formula & symmetry & case & method & result \\
\hline
ThRu$_{2}$Be$_{2}$(101) surface & Fddd & - & r²SCAN & vacuum work function 4.05 eV \\
Cu$_{3}$(BO$_{3}$)$_{2}$ & P$\bar{1}$ & - & r2SCAN+U+rVV10 & modulus of elasticity in shear 39 GPa; Young's modulus of elasticity 104 GPa \\
CoGeTeO$_{6}$ & P4$_{2}$nm & - & r²SCAN & mass density 6.33 g/cm3; energy relative to the most stable decomposition products 29 meV/atom; cohesive energy (E$_{coh}$) 4.45 eV atom⁻¹; total density of states (TDOS) at E$_{F}$ 0.02 per eV per atom \\
AlSbTe$_{3}$ & R3m & H$_{\mathrm{i}}$ center & r2SCAN+rVV10, against HSE06's band edges & donor level below the CBM 0.77 eV; defect acceptor level above the valence band edge 0.21 eV; trap depth of the deepest defect level, relative to the nearest band edge 0.21 eV; E$_{f}$(H_i⁺, E$_{F}$ = E$_{VBM}$) 0.92 eV \\